[PBEsol] Nb3ReSe8, neutral Se vacancy (site 2 of 4) in a sheet, 36-atom cell, from the pure elements: formation energy = 2.6 eV